DFT results

r²SCAN gives CoPt2 (space group C2/m, #12) an energy of formation of -0.1 eV per atom.